First-principles data

Within ωB97M-V//ωB97X-D3(BJ), the gas-phase dissociative electron attachment e⁻ + HfF3(NMe2) → HfF2(NMe2) + F⁻ (remark: not checked against measurements) is found to have a thermochemical threshold energy at 0 K of 3.57 eV.
Within r2SCAN-D4//ωB97X-D3(BJ), the ionizing collision of an electron with a free WO₂ molecule producing WO + O⁺ + 2e (remark: not checked against measurements; a ground state's spin is unsure) is found to have a thermochemical threshold energy at 0 K of 21.01 eV.
the gas-phase dissociative ionization e⁻ + Ru(allyl)I(CO)2 → RuI(CO)2⁺ + allyl + 2 e⁻ was studied in PBE0-D3(BJ)//ωB97X-D3(BJ) (remark: not checked against measurements), where its thermochemical threshold energy at 0 K equals 10.78 eV.
Within r2SCAN-D4//ωB97X-D3(BJ), the gas-phase ion-pair formation e⁻ + SiPhF3 → SiF3⁻ + Ph⁺ + e⁻ (remark: not checked against measurements) is found to have a thermochemical threshold energy at 0 K of 10.44 eV.
the gas-phase ion-pair formation e⁻ + GaH2(SMe) → GaH(SMe)⁺ + H⁻ + e⁻ was studied in CCSD(T)//ωB97X-D3(BJ) (remark: not checked against measurements), where its thermochemical threshold energy at 0 K equals 9.55 eV.
Within CCSD(T)//ωB97X-D3(BJ), the gas-phase dissociative ionization e⁻ + GeMeI2 → GeMeI + I⁺ + 2 e⁻ (remark: not checked against measurements) is found to have a thermochemical threshold energy at 0 K of 11.66 eV.
the ionizing collision of an electron with a free WClBr₄ molecule producing WClBr₃ + Br⁺ + 2e was studied in r2SCAN-D4//ωB97X-D3(BJ) (remark: not checked against measurements), where its thermochemical threshold energy at 0 K equals 14.03 eV.
Within B2GP-PLYP-D3(BJ)//ωB97X-D3(BJ), the gas-phase dissociative electron attachment e⁻ + BCl2(NHtBu) → BCl(NHtBu) + Cl⁻ (remark: not checked against measurements) is found to have a thermochemical threshold energy at 0 K of 1.53 eV.